Simulation summary

Calculations on a Zn_Ni center in BaVNiAs2 (I-4m2) (sublattice concentration 1/5) with DFT-r2SCAN yield an electronic DOS in a window of about ±0.4 eV centered on the Fermi energy of 0.364 states/eV per atom, a DOS spin polarization near E_F of 74.41 %, a total spin moment m_s of the cell of 7 μ_B and a largest atomic spin magnetic moment of 1.783 μ_B.

With BEEF-vdW, we obtain for a Mo_Ge center in MnCo2Ge (Fm-3m) (sublattice concentration 1/8) an electronic DOS in a window of about ±0.4 eV centered on the Fermi energy of 0.388 states/eV per atom, a DOS spin polarization near E_F of 54.19 %, a total spin moment m_s of the cell of 42 μ_B and a largest atomic spin magnetic moment of 3.183 μ_B.